Compound	Space group	System	lab value	Theory	Result
face-centered cubic silver	-	-	-	SCAN	density of states within about 0.2 eV of the Fermi level 0.255 states/eV per atom; mean Fermi velocity 14.78 10⁵ m/s
LuPd2Sn	Fm-3m	-	-	LDA	density of states within about 0.2 eV of the Fermi level 0.438 states/eV per atom; mean Fermi velocity 5.715 10⁵ m/s
PtCaO2	R-3m	-	-	PBE	density of states within about 0.2 eV of the Fermi level 1.486 states/eV per atom
Na2AuSn	F-43m	-	-	LDA	density of states within about 0.2 eV of the Fermi level 0.335 states/eV per atom; mean Fermi velocity 7.789 10⁵ m/s
Li2PtGa	F-43m	-	-	PBEsol	density of states within about 0.2 eV of the Fermi level 0.333 states/eV per atom; mean Fermi velocity 8.755 10⁵ m/s; shear modulus (Hill average) 36.62 GPa; Young's modulus (Hill average) 97.13 GPa; elastic constant C11 112.3 GPa; elastic constant C12 83.55 GPa
LaRh2B2C	I4/mmm	on the lattice of LaNi2B2C	-	PBEsol	density of states within about 0.2 eV of the Fermi level 0.338 states/eV per atom
AgAl3	I4/mmm	-	-	PBE	density of states within about 0.2 eV of the Fermi level 0.339 states/eV per atom; mean Fermi velocity 12.78 10⁵ m/s
cubic niobium monocarbide	-	-	-	PBE	density of states within about 0.2 eV of the Fermi level 0.359 states/eV per atom; mean Fermi velocity 8.228 10⁵ m/s; Drude plasma energy (mean over directions) 7.580 eV; resistivity times mean free path, ρλ (mean over directions) 7.064 10⁻¹⁶ Ω m²
TaMo	P4/nmm	in the WMo lattice	-	r2SCAN	density of states within about 0.2 eV of the Fermi level 0.541 states/eV per atom; mean Fermi velocity 7.882 10⁵ m/s
TiTaNbC3	I4mm	-	-	r2SCAN+SOC	density of states within about 0.2 eV of the Fermi level 0.309 states/eV per atom; Drude plasma energy (mean over directions) 6.687 eV; Drude plasma energy (in the basal plane) 6.657 eV; Drude plasma energy (along c) 6.747 eV; resistivity times mean free path, ρλ (mean over directions) 8.636 10⁻¹⁶ Ω m²; resistivity times mean free path, ρλ (in the basal plane) 8.809 10⁻¹⁶ Ω m²
B2 RuGa	Pm-3m	-	-	PBE	density of states within about 0.2 eV of the Fermi level 0.945 states/eV per atom; mean Fermi velocity 4.589 10⁵ m/s; shear modulus (Hill average) 91.67 GPa; Young's modulus (Hill average) 239.2 GPa; elastic constant C11 297.6 GPa; elastic constant C12 156.9 GPa
HfTi2N3	P-3m1	-	-	r2SCAN	density of states within about 0.2 eV of the Fermi level 0.360 states/eV per atom
VWC	I-4m2	-	-	r2SCAN	density of states within about 0.2 eV of the Fermi level 0.660 states/eV per atom; Drude plasma energy (mean over directions) 3.935 eV; Drude plasma energy (in the basal plane) 4.572 eV; Drude plasma energy (along c) 2.158 eV; resistivity times mean free path, ρλ (mean over directions) 10.84 10⁻¹⁶ Ω m²; resistivity times mean free path, ρλ (in the basal plane) 8.174 10⁻¹⁶ Ω m²
TiTa2NbN4	I-4m2	-	-	LDA	density of states within about 0.2 eV of the Fermi level 0.456 states/eV per atom
TlPd3	I4/mmm	on the lattice of NbPd3	-	PBEsol	density of states within about 0.2 eV of the Fermi level 0.508 states/eV per atom; mean Fermi velocity 6.002 10⁵ m/s
AlB2-type niobium diboride	P6/mmm	-	-	PBEsol	density of states within about 0.2 eV of the Fermi level 0.333 states/eV per atom; mean Fermi velocity 8.294 10⁵ m/s; Drude plasma energy (mean over directions) 8.505 eV; Drude plasma energy (in the basal plane) 8.373 eV; Drude plasma energy (along c) 8.765 eV; resistivity times mean free path, ρλ (mean over directions) 6.045 10⁻¹⁶ Ω m²
TiH2	P42/mnm	-	-	r2SCAN	density of states within about 0.2 eV of the Fermi level 0.296 states/eV per atom; Drude plasma energy (mean over directions) 2.252 eV; Drude plasma energy (in the basal plane) 2.292 eV; Drude plasma energy (along c) 2.171 eV; resistivity times mean free path, ρλ (mean over directions) 32.61 10⁻¹⁶ Ω m²; resistivity times mean free path, ρλ (in the basal plane) 30.94 10⁻¹⁶ Ω m²
Zr3Sn	Pm-3n	in the Nb3Sn lattice	-	PBE	density of states within about 0.2 eV of the Fermi level 1.219 states/eV per atom
ScC2	P6/mmm	-	-	WC	density of states within about 0.2 eV of the Fermi level 0.339 states/eV per atom; mean Fermi velocity 6.480 10⁵ m/s
L12 Pt3In	Pm-3m	-	-	PBEsol	density of states within about 0.2 eV of the Fermi level 0.750 states/eV per atom; mean Fermi velocity 3.922 10⁵ m/s; Drude plasma energy (mean over directions) 4.945 eV; resistivity times mean free path, ρλ (mean over directions) 9.394 10⁻¹⁶ Ω m²
A15 Mo3Si	Pm-3n	-	Young's modulus 304.11 GPa, C11 505 GPa (single crystal, nanoindentation), C44 130 GPa (single crystal, nanoindentation)	PBEsol	density of states within about 0.2 eV of the Fermi level 0.491 states/eV per atom; shear modulus (Hill average) 139.3 GPa; Young's modulus (Hill average) 356.4 GPa; elastic constant C11 503.8 GPa; elastic constant C12 151.5 GPa; elastic constant C44 119.0 GPa
Sn2ZnO3	P-3m1	-	-	SCAN	density of states within about 0.2 eV of the Fermi level 0.130 states/eV per atom
Ba	Im-3m	-	shear modulus 4.9 GPa (bcc), Young's modulus 13 GPa (bcc), C11 12.6 GPa (single crystal), C12 8 GPa (single crystal)	PBEsol	density of states within about 0.2 eV of the Fermi level 1.288 states/eV per atom; mean Fermi velocity 3.785 10⁵ m/s; shear modulus (Hill average) 6.41 GPa; Young's modulus (Hill average) 15.65 GPa; elastic constant C11 12.88 GPa; elastic constant C12 7.54 GPa
Ta2WCu	P4/mmm	-	-	PBEsol	density of states within about 0.2 eV of the Fermi level 0.859 states/eV per atom; mean Fermi velocity 3.194 10⁵ m/s; shear modulus (Hill average) 71.56 GPa; Young's modulus (Hill average) 194.1 GPa; elastic constant C11 323.4 GPa; elastic constant C12 207.9 GPa
NiCu2In	F-43m	-	-	PBE	density of states within about 0.2 eV of the Fermi level 0.434 states/eV per atom; mean Fermi velocity 8.057 10⁵ m/s
Pt2Al3	P-3m1	-3% equibiaxial strain in (0001)	-	vdW-DF-C09	density of states within about 0.2 eV of the Fermi level 0.170 states/eV per atom; energy relative to the unstrained cell 26.49 meV/atom; mean in-plane stress, positive in tension -9.175 GPa
Zr2Ir	I4/mcm	-	-	PBEsol	density of states within about 0.2 eV of the Fermi level 1.183 states/eV per atom; Drude plasma energy (mean over directions) 3.582 eV; Drude plasma energy (in the basal plane) 3.510 eV; Drude plasma energy (along c) 3.721 eV; resistivity times mean free path, ρλ (mean over directions) 11.47 10⁻¹⁶ Ω m²; resistivity times mean free path, ρλ (in the basal plane) 11.70 10⁻¹⁶ Ω m²
Ti2NbCN2	I4mm	-	-	optB86b-vdW	density of states within about 0.2 eV of the Fermi level 0.329 states/eV per atom
WIr2Cu	P4/mmm	-	-	PBE	density of states within about 0.2 eV of the Fermi level 0.806 states/eV per atom; mean Fermi velocity 5.163 10⁵ m/s
CaRh2P2	I4/mmm	-	-	LDA	density of states within about 0.2 eV of the Fermi level 0.551 states/eV per atom
SrRh2P2	I4/mmm	-	-	r2SCAN+rVV10	density of states within about 0.2 eV of the Fermi level 0.578 states/eV per atom
NbTiN2	P-6m2	-	-	PBEsol	density of states within about 0.2 eV of the Fermi level 0.454 states/eV per atom; mean Fermi velocity 3.758 10⁵ m/s; shear modulus (Hill average) 171.7 GPa; Young's modulus (Hill average) 435.9 GPa; elastic constant C11 585.4 GPa; elastic constant C12 189.3 GPa